F6MnPb (P-1, No. 2), constrained to the MnSnF6 lattice by r2SCAN meta-GGA -> shear modulus (VRH average) 11.38 GPa, Hill Young's modulus EH 28.22 GPa, largest on-site spin moment 2.572 μ_B, Poisson's ratio from the Hill-averaged bulk and shear moduli 0.239, polycrystalline P-wave velocity 2.484 km/s, isotropic aggregate VS 1.454 km/s
Zr3CoSi3 (C2/m) by PET-OMat-S (machine-learned potential) -> shear modulus (VRH average) 89.28 GPa, Hill Young's modulus EH 222.7 GPa, Poisson's ratio from the Hill-averaged bulk and shear moduli 0.247, polycrystalline P-wave velocity 6.668 km/s, isotropic aggregate VS 3.864 km/s, Debye temperature from elastic constants 501.1 K
infinite-layer LaNiO2 by HISS (remark: doubtful) -> shear modulus (VRH average) 69.76 GPa, Hill Young's modulus EH 182.9 GPa, elastic stiffness coefficient c11 319.5 GPa, elastic stiffness coefficient c12 135.4 GPa, elastic stiffness coefficient c13 69.35 GPa, elastic stiffness coefficient c33 277.3 GPa
Ga2Mg2O5 (P6_3/mmc, No. 194) by DFT (PBEsol) -> shear modulus (VRH average) 45.50 GPa, Hill Young's modulus EH 124.7 GPa, elastic stiffness coefficient c11 228.5 GPa, elastic stiffness coefficient c12 163.8 GPa, elastic stiffness coefficient c13 100.4 GPa
Cu3Pb (R-3m, No. 166) by EAM (force field) -> shear modulus (VRH average) 27.53 GPa, Hill Young's modulus EH 78.50 GPa, relative total energy (Pmmn phase taken as zero) -16.99 meV atom⁻¹, Poisson's ratio from the Hill-averaged bulk and shear moduli 0.426, polycrystalline P-wave velocity 4.417 km/s, isotropic aggregate VS 1.589 km/s
Cu3AuLi6 (C2) by SevenNet-l3i5 (machine-learned potential) -> shear modulus (VRH average) 13.85 GPa, Hill Young's modulus EH 37.46 GPa, Poisson's ratio from the Hill-averaged bulk and shear moduli 0.352, polycrystalline P-wave velocity 3.463 km/s, isotropic aggregate VS 1.653 km/s, Debye temperature from elastic constants 229.3 K
Al4As5In2P (P3m1, No. 156), constrained to the Ga2Al4As5P lattice by SevenNet-l3i5 (machine-learned potential) -> shear modulus (VRH average) 24.31 GPa, Hill Young's modulus EH 66.35 GPa, elastic stiffness coefficient c11 117.9 GPa, elastic stiffness coefficient c12 68.04 GPa, elastic stiffness coefficient c13 56.93 GPa, elastic stiffness coefficient c33 136.8 GPa
Pt3RuNi4 (Pmm2) by r2SCAN meta-GGA (remark: doubtful) -> shear modulus (VRH average) 92.95 GPa, Hill Young's modulus EH 245.5 GPa, Poisson's ratio from the Hill-averaged bulk and shear moduli 0.321, polycrystalline P-wave velocity 4.881 km/s, isotropic aggregate VS 2.507 km/s, Debye temperature from elastic constants 356.2 K
In3Ni5 (Cmmm, No. 65) by SevenNet-l3i5 (machine-learned potential) -> shear modulus (VRH average) 32.87 GPa, Hill Young's modulus EH 91.14 GPa, Poisson's ratio from the Hill-averaged bulk and shear moduli 0.386, polycrystalline P-wave velocity 4.396 km/s, isotropic aggregate VS 1.893 km/s, Debye temperature from elastic constants 261.5 K
Zr7AlN2 (Fm-3m) by PET-MAD-S 1.6 (machine-learned potential) -> shear modulus (VRH average) 65.47 GPa, Hill Young's modulus EH 167.9 GPa, elastic stiffness coefficient c11 221.2 GPa, elastic stiffness coefficient c12 81.97 GPa, elastic stiffness coefficient c44 62.84 GPa, Poisson's ratio from the Hill-averaged bulk and shear moduli 0.282
CuZn7 (Fmmm, No. 69) by MACE-MPA-0 (machine-learned potential) -> shear modulus (VRH average) 19.01 GPa, Hill Young's modulus EH 52.38 GPa, Poisson's ratio from the Hill-averaged bulk and shear moduli 0.378, polycrystalline P-wave velocity 3.573 km/s, isotropic aggregate VS 1.585 km/s, Debye temperature from elastic constants 219.4 K
Ag3As2Cs3 (R-3m, No. 166) by MACE-MPA-0 (machine-learned potential) -> shear modulus (VRH average) 8.95 GPa, Hill Young's modulus EH 23.31 GPa, elastic stiffness coefficient c11 31.38 GPa, elastic stiffness coefficient c12 9.71 GPa, elastic stiffness coefficient c13 14.45 GPa, elastic stiffness coefficient c33 39.37 GPa
O3PbZn2 (Immm, No. 71) by SevenNet-0 (machine-learned potential) -> shear modulus (VRH average) 36.06 GPa, Hill Young's modulus EH 98.64 GPa, Poisson's ratio from the Hill-averaged bulk and shear moduli 0.368, polycrystalline P-wave velocity 4.615 km/s, isotropic aggregate VS 2.111 km/s, Debye temperature from elastic constants 299.7 K
Cl3CuRb2 (I4/mmm, No. 139) by MACE-MPA-0 (machine-learned potential) -> shear modulus (VRH average) 6.41 GPa, Hill Young's modulus EH 16.50 GPa, elastic stiffness coefficient c11 16.87 GPa, elastic stiffness coefficient c12 8.26 GPa, elastic stiffness coefficient c13 6.31 GPa, elastic stiffness coefficient c33 50.99 GPa
Nb2Pd (Fmmm, No. 69) by PET-OMat-S (machine-learned potential) -> shear modulus (VRH average) 54.57 GPa, Hill Young's modulus EH 147.9 GPa, Poisson's ratio from the Hill-averaged bulk and shear moduli 0.355, polycrystalline P-wave velocity 5.078 km/s, isotropic aggregate VS 2.406 km/s, Debye temperature from elastic constants 312.5 K
C5Si2TiW2 (P3m1, No. 156) by PET-OMat-S (machine-learned potential) -> shear modulus (VRH average) 55.89 GPa, Hill Young's modulus EH 153.2 GPa, elastic stiffness coefficient c11 300.5 GPa, elastic stiffness coefficient c12 131.8 GPa, elastic stiffness coefficient c13 132.4 GPa, elastic stiffness coefficient c33 391.8 GPa
ClF3H2Li6 (Cm, No. 8) by DFT (PBEsol) -> shear modulus (VRH average) 22.83 GPa, Hill Young's modulus EH 57.95 GPa, Poisson's ratio from the Hill-averaged bulk and shear moduli 0.269, polycrystalline P-wave velocity 6.115 km/s, isotropic aggregate VS 3.438 km/s
LaNNi2Si (Cmcm, No. 63) by MACE-MPA-0 (machine-learned potential) -> shear modulus (VRH average) 50.33 GPa, Hill Young's modulus EH 131.2 GPa, Poisson's ratio from the Hill-averaged bulk and shear moduli 0.303, polycrystalline P-wave velocity 5.024 km/s, isotropic aggregate VS 2.669 km/s, Debye temperature from elastic constants 368.2 K
NbRu2Zn (Fm-3m, No. 225) by PET-OMat-S (machine-learned potential) -> shear modulus (VRH average) 64.16 GPa, Hill Young's modulus EH 174.3 GPa, elastic stiffness coefficient c11 256.2 GPa, elastic stiffness coefficient c12 178.7 GPa, elastic stiffness coefficient c44 89.96 GPa, Poisson's ratio from the Hill-averaged bulk and shear moduli 0.358
CdHg3S2Te2 (R3m, No. 160) by DFT (PBEsol) -> shear modulus (VRH average) 13.88 GPa, Hill Young's modulus EH 37.96 GPa, elastic stiffness coefficient c11 70.06 GPa, elastic stiffness coefficient c12 36.91 GPa, elastic stiffness coefficient c13 33.74 GPa, elastic stiffness coefficient c33 79.38 GPa
KN3O6Zn (R3, No. 146), constrained to the KCdN3O6 lattice by DFT (PBEsol) (remark: doubtful: a control may not isolate what it is meant to, or may not be quite as described) -> shear modulus (VRH average) 8.94 GPa, Hill Young's modulus EH 22.30 GPa, elastic stiffness coefficient c11 28.97 GPa, elastic stiffness coefficient c12 7.89 GPa, elastic stiffness coefficient c13 8.80 GPa, elastic stiffness coefficient c33 24.19 GPa
Hg2S6SnZn3 (P1, No. 1) by MACE-MPA-0 (machine-learned potential) -> shear modulus (VRH average) 11.31 GPa, Hill Young's modulus EH 31.50 GPa, Poisson's ratio from the Hill-averaged bulk and shear moduli 0.393, polycrystalline P-wave velocity 3.513 km/s, isotropic aggregate VS 1.477 km/s, Debye temperature from elastic constants 171.8 K
Tl2S (thallium(I) sulfide) (P-3m1, No. 164) by DFT (PBEsol) (remark: doubtful: it relaxed to a cell whose proportions differ from the given one's by over 8%) -> shear modulus (VRH average) 9.51 GPa, Hill Young's modulus EH 24.63 GPa, elastic stiffness coefficient c11 39.27 GPa, elastic stiffness coefficient c12 9.84 GPa, elastic stiffness coefficient c13 16.74 GPa, elastic stiffness coefficient c33 20.67 GPa
C26H12Se8 (P-1, No. 2) by r²SCAN+D3(BJ) -> shear modulus (VRH average) 5.09 GPa, Hill Young's modulus EH 13.42 GPa, Poisson's ratio from the Hill-averaged bulk and shear moduli 0.319
CoF6Mn (R-3, No. 148) by MACE-MPA-0 (machine-learned potential) (remark: not the ground state) -> shear modulus (VRH average) 32.54 GPa, Hill Young's modulus EH 75.38 GPa, elastic stiffness coefficient c11 69.83 GPa, elastic stiffness coefficient c12 2.23 GPa, elastic stiffness coefficient c13 28.25 GPa, elastic stiffness coefficient c33 88.48 GPa
Al4NP2Sb (Pmm2) by PET-MAD-S 1.6 (machine-learned potential) -> shear modulus (VRH average) 42.38 GPa, Hill Young's modulus EH 108.9 GPa, Poisson's ratio from the Hill-averaged bulk and shear moduli 0.285, polycrystalline P-wave velocity 6.525 km/s, isotropic aggregate VS 3.577 km/s, Debye temperature from elastic constants 443.8 K
Ag2S4SiZn (I-4, No. 82) by r2SCAN meta-GGA -> shear modulus (VRH average) 20.35 GPa, Hill Young's modulus EH 55.56 GPa, elastic stiffness coefficient c11 91.51 GPa, elastic stiffness coefficient c12 60.57 GPa, elastic stiffness coefficient c13 59.36 GPa
Co4FeSn5 (P4/mmm, No. 123) by SevenNet-l3i5 (machine-learned potential) -> shear modulus (VRH average) 29.54 GPa, Hill Young's modulus EH 80.95 GPa, elastic stiffness coefficient c11 139.6 GPa, elastic stiffness coefficient c12 98.22 GPa, elastic stiffness coefficient c13 87.94 GPa, elastic stiffness coefficient c33 117.6 GPa
BiNa2O4Sb (C2, No. 5) by MACE-MPA-0+D3(BJ) (machine-learned potential) -> shear modulus (VRH average) 27.39 GPa, Hill Young's modulus EH 69.03 GPa, Poisson's ratio from the Hill-averaged bulk and shear moduli 0.260, polycrystalline P-wave velocity 3.730 km/s, isotropic aggregate VS 2.124 km/s, Debye temperature from elastic constants 284.6 K
HfN2Y (R-3m, No. 166) by PET-OMat-S (machine-learned potential) -> shear modulus (VRH average) 144.8 GPa, Hill Young's modulus EH 350.5 GPa, elastic stiffness coefficient c11 386.9 GPa, elastic stiffness coefficient c12 103.3 GPa, elastic stiffness coefficient c13 114.4 GPa, elastic stiffness coefficient c33 377.8 GPa
Hg3S5Se3Zn5 (P3m1, No. 156) by MACE-MPA-0 (machine-learned potential) -> shear modulus (VRH average) 19.59 GPa, Hill Young's modulus EH 52.43 GPa, elastic stiffness coefficient c11 78.61 GPa, elastic stiffness coefficient c12 38.88 GPa, elastic stiffness coefficient c13 36.60 GPa, elastic stiffness coefficient c33 108.4 GPa
Ca5Cd4Pd (P4/mmm, No. 123) by DFT (PBEsol) -> shear modulus (VRH average) 15.50 GPa, Hill Young's modulus EH 41.14 GPa, elastic stiffness coefficient c11 49.79 GPa, elastic stiffness coefficient c12 37.32 GPa, elastic stiffness coefficient c13 33.81 GPa, elastic stiffness coefficient c33 48.49 GPa